Calculated properties

At the r2SCAN+rVV10 level, KMgRuCl6 (space group P312) shows a distance to the next valence band of its spin of 0.01 eV.

According to r2SCAN+U, NbFeO₄ (space group Pnc2, no. 30) has a distance to the next valence band of its spin of 0.20 eV.

At the r2SCAN+U level, Cr₃RbO₈ (space group C2/m, no. 12) shows a distance to the next valence band of its spin of 0.06 eV.

According to r2SCAN+U, FeMgF₄ (space group P1̄, no. 2) has a distance to the next valence band of its spin of 1.96 eV and a distance to the valence top of the other spin of 0.35 eV.

At the r2SCAN+U level, MoVSr₄O₈ (space group C2/m, no. 12) shows a distance to the next valence band of its spin of 0.00 eV.

At the DFT-r2SCAN level, RuPmRa₂O₆ (space group Fm3̄m, no. 225) shows a distance to the next valence band of its spin of 0.20 eV.

At the r2SCAN+U level, Ba2ZrWO6 (space group I4/mmm) shows a distance to the next valence band of its spin of 0.01 eV.

At the r2SCAN+U level, Mg30MnVO32 (space group P4/mmm) shows a distance to the next valence band of its spin of 0.00 eV and a distance to the valence top of the other spin of 1.02 eV.